Crystal & Space group & System & Method & Remark & Result \\
\hline
polar Pca2₁ ZrO2 with cation-site fractions of 6.25% Gd and 6.25% Nb & - & stress-free, Zr28Gd2Nb2O64 SQS supercell, one configuration & r2SCAN+rVV10 & - & density ρ 6.197 g/cm³; effective polar phonon wavenumber 297 cm⁻¹ \\
low-density amorphous structure of InGaZnO4 at 4.75 grams per cubic centimetre & - & Zn atom (neighbours O at 1.89, 1.93, 2.03 and 2.04 Å; nearest metal In at 2.90 Å; 4.15 Å from the defect) at interstitial H (charge 0; as H on metal; nearest metals In at 2.3 Å, In at 2.5 Å, In at 2.6 Å, Ga at 2.7 Å and In at 2.8 Å) & r²SCAN & a learned potential made the glass; the structure isn't a minimum in HSE06; this form is never the stable one in HSE06 & s contribution to the local spin moment in the PAW sphere 0.004 electrons; p-projected spin density integrated over the atomic PAW sphere 0.007 electrons; spin-up minus spin-down d occupation in the atom's PAW sphere 0.004 electrons \\
tetragonal HfO2 in P42/nmc with Sc at 6.25% of the cation sites, compensating O vacancies at 1.56% and non-compensating O vacancies at 1.56% of the O sites & - & stress-free, Hf30Sc2O62 SQS supercell, one configuration & GGA-PBEsol & not checked against measurements; the tetragonal cell is distorted, and is tetragonal only on average & min(apc, bpc, cpc) 5.047 Å; middle pseudocubic lattice parameter 5.082 Å; longest cell edge in the pseudocubic setting 5.141 Å \\
organosilicate glass (SiCOH) with one methyl group to each Si (modelled as Si22C22O33H66) & - & one triplet O2 molecule, at one cell's bottleneck, centred 2.02 Å from the nearest atom of the undisturbed glass, closest contact O to H 2.43 Å & rev-vdW-DF2 on r2SCAN+rVV10 geometries & not checked against measurements; the glass is a bond-switching model; the search can miss sites where the gas takes an electron or reacts; a lower path may be missing & activation energy of permeability (peak of the lowest-barrier path across the glass, gas-phase reference) 0.18 eV; activation energy for diffusion, from the most stable site to the top of the easiest path through the glass 0.39 eV \\
interstitial O in amorphous In-Ga-Zn oxide (In:Ga:Zn = 3:1:2) & - & at a site where it rests at charge 0 as a peroxide ion, with O bonded to Zn at 2.02 Å, and O bonded to Zn at 1.93 Å, Ga at 1.98 Å, In at 2.39 Å & r²SCAN & a learned potential made the glass; not checked against measurements, and a related check on crystals missed; the RPA puts such levels lower in energy; one site in one model & charge-state transition level (0/2-) under the CBM 0.66 eV \\
clean Mo(110) & - & MoOCl4 adsorbed on a full inhibitor layer of ethanol (bound by EtOH → C2H5O* + ½ H2; 5.9 per nm²), less one molecule per cell,, 1.54 nm² supercell, gas pressure 10 Pa & transition-state theory on optB88-vdW//r2SCAN+rVV10 & not checked against measurements; the adsorbed precursor is ionized, so this holds only at about one per cell; the reference layer relaxed to a lower form; with estimated vibrations & log10(equilibrium coverage) of the molecularly adsorbed species at 400 °C, as a fraction of sites and with reactions neglected 0.0 \\
loss of one H atom from adsorbed CH3C(CH3)CH3 to the Ru(10-11) surface, leaving CH3C(CH2)CH3* and H* & - & - & r2SCAN+rVV10//rev-vdW-DF2 & the same calculation in rev-vdW-DF2 missed its lab check & transition-state energy relative to the adsorbed reactant 0.01 eV \\
reaction Si(OSiH3)F2-OSiH3 + HF + HCl (aq, Si-O cleavage, SiO2 cluster model) & - & 3 more waters included explicitly, 1 mol dm⁻³ etchant with its components already associated, proceeds associatively & PBE0-D3(BJ)/SMD//B3LYP-D4 & this method missed its lab check & reactant-complex free energy at 25 °C, referenced to the free reactants 26.6 kJ mol⁻¹; Gibbs energy of activation for TS1 measured from the separated reactants (Si-F formation and H transfer, 25 °C) 54.7 kJ mol⁻¹; ΔG of the first intermediate (adduct) vs. separated reactants at 25 °C 46.1 kJ mol⁻¹; relative free energy of the second transition structure (H transfer) at 25 °C, with the sum of the isolated reactants set to zero 46.8 kJ mol⁻¹; ΔG of the second intermediate vs. separated reactants (adduct, 25 °C) 45.0 kJ mol⁻¹; TS3 free energy vs. free reactants (Si-O bond rupture, 25 °C) 53.4 kJ mol⁻¹ \\
AgO & No. 131 & geometry optimized at the r²SCAN level & r2SCAN + spin-orbit coupling & - & product of bulk resistivity and electron mean free path for current along a, with constant mean free path 22.3 ×10⁻¹⁶ Ω m²; c-axis ρ₀λ figure of merit in the constant-mean-free-path approximation 12.7 ×10⁻¹⁶ Ω m²; ρ×λ figure of merit (constant mean free path, from the isotropic average of the conductivity tensor) 17.8 ×10⁻¹⁶ Ω m² \\
boron–argon neutral-atom pair in isolation & - & lowest state found, impact parameter b = 0, vs. Ecm & scalar-relativistic r2SCAN & not checked against measurements & distance of closest approach at 1 eV 1.920 Å; distance of closest approach at 3 eV 1.560 Å; distance of closest approach at 10 eV 1.238 Å; distance of closest approach at 30 eV 0.992 Å; distance of closest approach at 100 eV 0.731 Å; distance of closest approach at 300 eV 0.4824 Å \\
gas-phase reaction Ag(mmp) → Ag + mmp & - & mmp: 1-methoxy-2-methyl-2-propoxo & a collision-limit estimate on PBE0-D3(BJ) & not checked against measurements & log10 of an upper bound on the high-pressure rate constant in s⁻¹ at 200 °C -3.5; log10 of an upper bound on the high-pressure rate constant in s⁻¹ at 300 °C 0.1; log10 of an upper bound on the high-pressure rate constant in s⁻¹ at 400 °C 2.5 \\
amorphous HfO2 on monolayer WSe2 & - & model's 24 Hf atoms bonded to seven O in the amorphous HfO2 in a stack & PBEsol on HSE06+D3(BJ) geometries & atoms' shifts narrowly missed their lab check; one small model of the interface; the frozen core made Hf's shifts 21% too large in test molecules & average initial-state Hf 4f core-level shift relative to the mean binding energy inside the amorphous HfO2 0.07 eV; lower end of the range of initial-state Hf 4f binding energy shifts from the average line inside the amorphous HfO2 -0.43 eV; highest initial-state Hf 4f CLS from the average line in the interior of the amorphous HfO2 0.70 eV \\
acetone adsorbed on Si(100)-(2×1), with one H on each dimer atom & - & coverage 0.85 per nm², intact & r2SCAN+rVV10 & not checked against measurements; at best metastable, as a reacted form is lower in r2SCAN+rVV10 & adsorption energy (negative if bound) -0.36 eV \\
HfO2 & No. 29 & fluorine at the oxygen position (F_O), charge 0, spin 1/2, on the O site with 3 Hf at a mean 2.10 Å, about C1 symmetry, nucleus: Hf with 7 O at 2.06 to 2.25 Å, 3.16 Å from the atom with the most spin & HSE & this charge is never the stable one; the electron may be partly the host's own & Voronoi spin population of the atom 0.217 electrons; atomic s spin population ρs (PAW sphere) 0.001 electrons; p-projected spin magnetization within the atom's PAW sphere 0.004 electrons; atomic d spin population ρd (PAW sphere) 0.174 electrons \\
dissociative (e,2e) reaction of gas-phase CH2ClI leading to neutral CH2Cl and the I⁺ ion & - & - & PBE0-D3(BJ)//ωB97X-D3(BJ) & - & thermodynamic threshold energy at 0 K 12.42 eV \\
anatase TiO2 supercell of 8 formula units with 1 In and 1 V substituting for Ti & - & lowest arrangement found, stress-free, space group Cmm2, the ideal anatase cell's axes a ≤ b & PBEsol on r2SCAN+rVV10 geometries & not checked against measurements & mean Born effective charge Z*aa of Ti 7.00 e; average Born effective charge of Ti along the b axis 6.22 e; average dynamical effective charge of titanium in the c direction 5.26 e; mean Born effective charge Z*aa of In 4.14 e; average Born effective charge of In along the b axis 4.11 e; average dynamical effective charge of indium in the c direction 3.75 e \\
I-covered Cu(111) at a coverage of 6.1 I atoms/nm², starting from the clean surface & - & reaction HI(g) → I(surface) + 1/2 H2(g), simulation cell with a 0.66 nm² cross-section parallel to the surface & r2SCAN+rVV10 & this method missed its lab check & mean reaction energy between zero coverage and this coverage -2.02 eV \\
F-43m phase of InAs with Sn-for-In substitution at 6.25% of the In positions (doping level 1.1×10²¹ cm⁻³) & - & periodically repeated neutral impurity, at the pure host's r2SCAN+rVV10 lattice constants, SOC not included & LAK on r2SCAN geometries & not checked against measurements & impurity scattering potential for electrons (rms matrix element times cell volume) at q = 1.03 Å⁻¹ and 1.19 eV from the conduction band edge 85 eV Å³ \\
tetragonal O3PbTi & No. 99 & carbon at the lead position (C_Pb), best-case growth conditions for incorporation, μ_C = 0 eV and μ_Pb = -0.32 eV with the elemental standard states as zero & r2SCAN with HSE06 band edges & not checked against measurements & energy of formation for net charge +2 with the electron chemical potential at the VBM -0.59 eV; energy of formation for net charge 0 with the electron chemical potential at the VBM 4.28 eV; energy of formation for net charge -2 with the electron chemical potential at the VBM 9.34 eV; formation energy (EF = Eg/2) 2.46 eV \\
interstitial N in a stack of orthorhombic Hf0.5Zr0.5O2 between TiN(111) electrodes with 5.6 more O per nm² & - & 1.5 Å from the outermost atomic plane of the electrode at interface 1, 6.3×10¹³ cm⁻² & HSE & one site in one model; the defect moves or rebonds away from this site; run without spin; not checked against measurements & formation energy with EF at the electrode Fermi level, relative to N2 molecules -2.90 eV \\
reaction PtF6* + Si* → PtF5* + SiF* on Si-terminated PtSi(011) (axes b < a < c) & - & - & rev-vdW-DF2 & this method puts whole depositions too far uphill & reaction energy for separately adsorbed reactants and products -2.22 eV \\
silanol-terminated SiO2 (α-cristobalite, (101) face) with 4.9 single ≡Si–OH sites per nm² & - & C atom (in a molecule with no bond to the surface; bonded to 3 H and C) of intact adsorbed EtCOOH, 0.61 nm⁻² coverage & PBEsol ΔSCF on r2SCAN+rVV10 geometries & not checked against measurements & core-level C 1s binding-energy shift (relative to C bonded to 3 H and C in gaseous EtCOOH) -0.38 eV \\
H-covered Si(001)-2×1 & - & reaction PH3(g) + H* → PH2* + H2(g) (exchange with a surface group; the two bonds swap partners) at a surface Ge atom next to Ge, 2.36 nm² cell & transition-state theory on RPBE//r2SCAN+rVV10 & not checked against measurements & log10 of the rate in s⁻¹ per unoccupied site for gas-phase reactant at 1 Torr crossing the barrier at 400 °C -13.5; log10 of the rate in s⁻¹ per unoccupied site for gas-phase reactant at 1 Torr crossing the barrier at 600 °C -9.6; log10 of the rate in s⁻¹ per unoccupied site for gas-phase reactant at 1 Torr crossing the barrier at 800 °C -7.1; log10 of the rate in s⁻¹ per unoccupied site for gas-phase reactant at 1 Torr crossing the barrier at 1000 °C -5.4 \\
oxygen vacancy in amorphous In–Zn–O (In:Zn = 1:1) & - & sample #7, 162 atoms & r²SCAN & a learned potential made the glass; not checked against measurements; the RPA puts such levels lower in energy & E_CBM − ε(+2/0), each charge state in its own ground-state site -0.65 eV \\
the gas-phase reaction Si(NCO)4 + NH3 → Si(NCO)3(NH2) + HNCO & - & - & r2SCAN-D4//PBE0-D3(BJ) & not checked against measurements & enthalpy change of the reaction at 298 K 23.2 kJ mol⁻¹ \\
carbon impurity diffusion along the Σ7 [-111](321) STGB of FCC rhodium & - & - & RPBE & the same calculation in r2SCAN missed its lab check & relative energy of substitutional C, referenced to the most stable C state there 0.73 eV; energy of the C interstitial relative to the lowest-energy C configuration there 0.00 eV \\
Ni–H bond scission on electron attachment to gas-phase NiH giving Ni⁻ and neutral H & - & - & CCSD(T)//ωB97X-D3(BJ) & not checked against measurements & thermodynamic threshold energy at 0 K 1.70 eV \\
Mg and Ta co-doped wurtzite GaN (25% and 12.5% of cation sites, respectively) & - & σ = 0, monodomain, single SQS configuration, Ga30Mg12Ta6N48 & r2SCAN+rVV10 & not checked against measurements & piezoelectric coefficient e33 1.26 C/m²; piezoelectric coefficient e31 -0.42 C/m²; piezoelectric coefficient e15 -0.26 C/m²; effective thin-film piezoelectric coefficient e31,f -0.91 C/m² \\
near-interfacial V_Si center in a HfO2-on-Si(001) stack & - & at a depth of 1.7 Å in the Si from interface 1, between its upper (001) surface and HfO2, site bound to 4 Si & HSE & one site in one model; a metastable level; not converged with the cell's size; this method missed its lab check; includes rebonding & unrelaxed charge transition level (0 → -1, initial-state geometry) with respect to the valence band top of Si 1.09 eV; relaxation energy after the vertical transition from charge 0 to -1 0.43 eV; unrelaxed charge transition level (-1 → 0, initial-state geometry) with respect to the valence band top of Si 0.25 eV; relaxation energy after the vertical transition from charge -1 to 0 0.41 eV; ΔQ (0/-1) 8.7 amu^½ Å \\
Cl⁻ + AlF⁺ ion-pair channel of gas-phase AlFCl under electron impact & - & - & B2GP-PLYP-D3(BJ)//ωB97X-D3(BJ) & not checked against measurements & thermodynamic threshold energy at 0 K 8.95 eV \\
atomic Cl adsorbed on fluorinated α-Al2O3(0001), with 5.1 terminal F and 5.1 bridging F per nm² & - & adsorbate density 0.73 nm^-2 & r2SCAN+rVV10 & - & Bader charge on the adsorbate (net, positive for electron loss) -0.12 e; change in vacuum level on adsorption -0.41 eV; magnitude of the net Hirshfeld spin moment on the adsorbate 0.76 μ_B \\
splitting of CH3N(CH3)CH2CNCH3* into CH3NCCH2* and N(CH3)2* on the CoSi2(111) surface with silicon as the outermost layer & - & - & RPBE//rev-vdW-DF2 & not checked against measurements & reaction energy for separately adsorbed reactants and products -0.55 eV \\